LC-ωPBE-D3(BJ)/SMD//B3LYP-D4 predicts that the acidic hydrolysis of SiF<sub>3</sub>-OSi(NH<sub>2</sub>)<sub>3</sub> (a SiON cluster model) at the Si-O bond by H<sub>3</sub>O⁺ in aqueous solution (3 further explicit waters, etchant at 1 mol/L, associative path) (remark: this method missed its lab check; in ωB97M-V/SMD it lies below a neighboring minimum, so is no barrier from that side) has a ΔG‡(TS2, H transfer) measured from the separated reactants at 25 °C of -19.8 kJ mol⁻¹.
ωB97M-V/SMD//B3LYP-D4 gives the cleavage of the B–O bond in the borosilicate glass model cluster B(OH)F–OSi(OH)<sub>3</sub> by aqueous F⁻ (3 further explicit waters, etchant at 1 mol/L, associative path) (remark: this method missed its lab check; no saddle was found, so a constrained structure stands in for it) a ΔG(isolated reactants → transition state 2) for cleavage of the B–O bond at 25 °C of 63.0 kJ mol⁻¹.
ωB97M-V/SMD//B3LYP-D4 predicts that the aqueous cleavage of the Si-Si bond of SiF-Si at a corner of a ten-atom cage cut from silicon and capped with H, as on a (111) face (a cluster model of silicon) by HF2⁻ (3 further explicit waters, etchant at 1 mol/L, associative path) (remark: this method missed its lab check; no saddle was found, so a constrained structure stands in for it) has a Gibbs free energy of TS2 (Si–Si bond cleavage) relative to the separated reactants at 25 °C of 72.5 kJ mol⁻¹.
PBE0-D3(BJ)/SMD//B3LYP-D4 gives the aqueous cleavage of the Si-Si bond of Si(BH3⁻)(SiH3)(OH)-SiH3 (a cluster model of silicon with boron) by water (3 further explicit waters, in pure water, direct path with no adduct) (remark: this method missed its lab check; in ωB97M-V/SMD it lies below a neighboring minimum, so is no barrier from that side) a free energy of the second transition state (2 hydrogen transfers) with respect to the isolated reactants at 25 °C of 83.7 kJ mol⁻¹.
ωB97M-V/SMD//B3LYP-D4 gives Si-C cleavage by HF(aq) in Si(OH)<sub>3</sub>-CH<sub>2</sub>SiH<sub>3</sub> (cluster model for SiC or SiCO) (3 further explicit waters, etchant at 1 mol/L, dissociative path) (remark: this method missed its lab check; in ωB97M-V/SMD it lies below a neighboring minimum, so is no barrier from that side) a Gibbs energy of the Si–C cleavage/H-transfer transition state (TS2) at 25 °C measured from the reactants at infinite separation of 153.6 kJ mol⁻¹.
PBE0-D3(BJ)/SMD//B3LYP-D4 gives the aqueous cleavage of the Ge-O bond of GeH2(GeH3)-OH (a cluster model of germanium) by HF with H3O⁺ (3 further explicit waters, etchant at 1 mol/L, its parts already together, associative path) (remark: this method missed its lab check; no saddle was found, so a constrained structure stands in for it) a ΔG(isolated reactants → transition state 2) for cleavage of the Ge–O bond at 25 °C of 16.2 kJ mol⁻¹.
ωB97M-V/SMD//B3LYP-D4 gives Mo-O bond breaking by H<sub>2</sub>SO<sub>4</sub>(aq) in MoO<sub>3</sub> modeled as a MoO<sub>2</sub>(OH)-OMoO<sub>2</sub>OH cluster (3 further explicit waters, etchant at 1 mol/L, its parts already together, a path on which the metal first binds the new group) (remark: this method missed its lab check; no saddle was found, so a constrained structure stands in for it; in ωB97M-V/SMD it lies below a neighboring minimum, so is no barrier from that side; includes the metal's uptake of water; the metal may hold too few waters; forms with a further bridge, which can be much lower, were left out) a ΔG(isolated reactants → transition state 2) for cleavage of the Mo–O bond at 25 °C of 37.5 kJ mol⁻¹.
r2SCAN-D4/SMD//B3LYP-D4 gives Si–Sn bond cleavage in SiH<sub>3</sub>-SnH<sub>3</sub> (a cluster model of SiGeSn) by F⁻ in aqueous solution (3 further explicit waters, etchant at 1 mol/L, associative path) (remark: this method missed its lab check; no saddle was found, so a constrained structure stands in for it) a ΔG(isolated reactants → transition state 2) for cleavage of the Si–Sn bond at 25 °C of 39.3 kJ mol⁻¹ and a ΔG(TS3, Si–O formation) vs. separated reactants at 25 °C of 32.1 kJ mol⁻¹.
ωB97M-V/SMD//B3LYP-D4 gives the aqueous cleavage of the Si-O bond of Si(OH)2F-OSiH3 (a cluster model of SiO2) by H3PO4 with H3O⁺ (3 further explicit waters, etchant at 1 mol/L, its parts already together, associative path) (remark: this method missed its lab check; in ωB97M-V/SMD it lies below a neighboring minimum, so is no barrier from that side) a free energy of the second transition state (2 hydrogen transfers) with respect to the isolated reactants at 25 °C of 60.2 kJ mol⁻¹ and a G(TS3, Si-O breaking) − ΣG(isolated reactants) at 25 °C of 59.6 kJ mol⁻¹.
PBE0-D3(BJ)/SMD//B3LYP-D4 predicts that aqueous-phase oxidation of SiHF<sub>2</sub>-H at the Si-H bond by the HO<sub>2</sub>⁻ anion (3 further explicit waters, etchant at 1 mol/L, multistep oxidation) (remark: this method missed its lab check; in ωB97M-V/SMD it lies below a neighboring minimum, so is no barrier from that side) has a free energy of the second transition state (2 hydrogen transfers) with respect to the isolated reactants at 25 °C of -1.9 kJ mol⁻¹.
ωB97M-V/SMD//B3LYP-D4 predicts that the aqueous cleavage of the Ti-N bond of Ti(OOH)(OH)2-NHTi(OH)3 (a cluster model of titanium nitride in peroxide) by H3PO4 (3 further explicit waters, etchant at 1 mol/L, a path on which the metal first binds the new group) (remark: this method missed its lab check; in ωB97M-V/SMD it lies below a neighboring minimum, so is no barrier from that side; includes the metal's uptake of water; the metal may hold too few waters; forms with a further bridge, which can be much lower, were left out) has a ΔG‡(TS2, H transfer) measured from the separated reactants at 25 °C of 10.8 kJ mol⁻¹.
ωB97M-V/SMD//B3LYP-D4 predicts that the oxidation of the Ge–Si linkage in the SiGe model compound Ge(SiH<sub>3</sub>)F<sub>2</sub>–SiH<sub>3</sub> with AcOOH in H2O (3 further explicit waters, etchant at 1 mol/L, multistep oxidation) (remark: this method missed its lab check; no saddle was found, so a constrained structure stands in for it) has a ΔG(isolated reactants → transition state 2) for cleavage of the Ge–Si bond at 25 °C of 52.7 kJ mol⁻¹.
LC-ωPBE-D3(BJ)/SMD//B3LYP-D4 gives the NH<sub>3</sub>-induced splitting of the Si–N bond in a water-solvated silicon nitride cluster (Si(NH<sub>2</sub>)<sub>3</sub>-NHSiH<sub>3</sub>) (3 further explicit waters, etchant at 1 mol/L, associative path) (remark: this method missed its lab check; in ωB97M-V/SMD it lies below a neighboring minimum, so is no barrier from that side) a ΔG‡(TS2, H transfer) measured from the separated reactants at 25 °C of 83.0 kJ mol⁻¹.
PBE0-D3(BJ)/SMD//B3LYP-D4 gives water-induced Ga–P bond scission in aqueous Ga(OH)<sub>2</sub>(H<sub>2</sub>O)-PH<sub>2</sub> (a molecular model of GaP) (3 further explicit waters, in pure water, hydrolysis) (remark: this method missed its lab check; in ωB97M-V/SMD it lies below a neighboring minimum, so is no barrier from that side; includes the metal's uptake of water; the metal may hold too few waters) a ΔG(isolated reactants → transition state 2) for cleavage of the Ga–P bond at 25 °C of 9.0 kJ mol⁻¹.
ωB97M-V/C-PCM//B3LYP-D4 predicts that the aqueous-phase hydrolysis of the Si-N linkage by H<sub>3</sub>O⁺ in the Si(CH<sub>3</sub>)<sub>3</sub>-NHSiH<sub>3</sub> cluster representing SiCN (3 further explicit waters, etchant at 1 mol/L, associative path) (remark: this method missed its lab check; in ωB97M-V/SMD it lies below a neighboring minimum, so is no barrier from that side) has a ΔG(isolated reactants → transition state 2) for cleavage of the Si–N bond at 25 °C of 23.9 kJ mol⁻¹.
ωB97M-V/C-PCM//B3LYP-D4 predicts that Si-O bond breaking by HF(aq) in SiO<sub>2</sub> modeled as a Si(OH)<sub>2</sub>F-OSiH<sub>3</sub> cluster (3 further explicit waters, etchant at 1 mol/L, associative path) (remark: this method missed its lab check; in ωB97M-V/SMD it lies below a neighboring minimum, so is no barrier from that side) has a ΔG‡(TS2, H transfer) measured from the separated reactants at 25 °C of 36.0 kJ mol⁻¹.
r2SCAN-D4/SMD//B3LYP-D4 predicts that B-O bond breaking by HF(aq) in B<sub>2</sub>O<sub>3</sub> modeled as a B(OH)<sub>2</sub>-OB(OH)<sub>2</sub> cluster (3 further explicit waters, etchant at 1 mol/L, associative path) (remark: this method missed its lab check; in ωB97M-V/SMD it lies below a neighboring minimum, so is no barrier from that side) has a ΔG‡(TS2, H transfer) measured from the separated reactants at 25 °C of 19.5 kJ mol⁻¹.
ωB97M-V/SMD//B3LYP-D4 predicts that the aqueous cleavage of the B-N bond of B(OH)2-NHBH2 (a cluster model of boron nitride) by HF with H3O⁺ (3 further explicit waters, etchant at 1 mol/L, its parts already together, associative path) (remark: this method missed its lab check; in ωB97M-V/SMD it lies below a neighboring minimum, so is no barrier from that side) has a ΔG‡(TS2, H transfer) measured from the separated reactants at 25 °C of 32.0 kJ mol⁻¹.
LC-ωPBE-D3(BJ)/SMD//B3LYP-D4 gives the aqueous cleavage of the Si-O bond of Si(CH3)2(OH)-OSiH3 (a cluster model of a low-k organosilicate) by HF (3 further explicit waters, etchant at 1 mol/L, associative path) (remark: this method missed its lab check; in ωB97M-V/SMD it lies below a neighboring minimum, so is no barrier from that side) a ΔG‡(TS2, H transfer) measured from the separated reactants at 25 °C of 72.7 kJ mol⁻¹ and a Gibbs free energy of TS3 (Si-O bond cleavage and H transfer) relative to the separated reactants at 25 °C of 73.4 kJ mol⁻¹.
PBE0-D3(BJ)/SMD//B3LYP-D4 predicts that the aqueous cleavage of the Si-N bond of Si(NH2)3-NHSiH3 (a cluster model of silicon nitride) by water (helped by acetic acid) (3 further explicit waters, etchant at 1 mol/L, associative path) (remark: this method missed its lab check; in ωB97M-V/SMD it lies below a neighboring minimum, so is no barrier from that side) has a ΔG‡(TS2, H transfer) measured from the separated reactants at 25 °C of -12.5 kJ mol⁻¹.
ωB97M-V/C-PCM//B3LYP-D4 predicts that Si–O bond cleavage in SiH<sub>2</sub>(OH)–OSiH<sub>3</sub> (hydrogen silsesquioxane cluster model) by HF with H<sub>3</sub>O⁺ in aqueous solution (3 further explicit waters, etchant at 1 mol/L, its parts already together, associative path) (remark: this method missed its lab check; in ωB97M-V/SMD it lies below a neighboring minimum, so is no barrier from that side) has a ΔG‡(TS2, H transfer) measured from the separated reactants at 25 °C of 46.2 kJ mol⁻¹, a Gibbs energy ΔG of transition state 3 (hydrogen transfer step) with respect to infinitely separated reactants at 25 °C of 56.7 kJ mol⁻¹ and a ΔG<sub>TS4</sub> relative to the sum of the isolated reactants (Si-O scission, T = 25 °C) of 25.0 kJ mol⁻¹.
LC-ωPBE-D3(BJ)/SMD//B3LYP-D4 predicts that the aqueous etch step in which H2O cleaves the Ge-Ge bond of GeH(GeH<sub>3</sub>)(SiH<sub>3</sub>)-GeH<sub>3</sub> (cluster model of SiGe) (3 further explicit waters, in pure water, direct path with no adduct) (remark: this method missed its lab check; in ωB97M-V/SMD it lies below a neighboring minimum, so is no barrier from that side) has a Gibbs energy of the Ge–O cleavage/H-transfer transition state TS2 at 25 °C relative to the reactants at infinite separation of 168.1 kJ mol⁻¹.
PBE0-D3(BJ)/SMD//B3LYP-D4 gives Si-O bond breaking by H<sub>3</sub>PO<sub>4</sub>(aq) in SiO<sub>2</sub> modeled as a Si(OH)F<sub>2</sub>-OSiH<sub>3</sub> cluster (3 further explicit waters, etchant at 1 mol/L, associative path) (remark: this method missed its lab check; in ωB97M-V/SMD it lies below a neighboring minimum, so is no barrier from that side) a ΔG‡(TS2, H transfer) measured from the separated reactants at 25 °C of 41.7 kJ mol⁻¹.
r2SCAN-D4/SMD//B3LYP-D4 gives Ge–Si bond oxidation in Ge(SiH<sub>3</sub>)(OH)<sub>2</sub>-SiH<sub>3</sub> (SiGe model cluster) by aqueous HO<sub>2</sub>⁻ (1 further explicit water, etchant at 1 mol/L, multistep oxidation) (remark: this method missed its lab check; no saddle was found, so a constrained structure stands in for it; with so few waters the separated reactants lie too high, so the etchant seems too reactive) a ΔG(isolated reactants → transition state 2) for cleavage of the Ge–Si bond at 25 °C of -0.3 kJ mol⁻¹.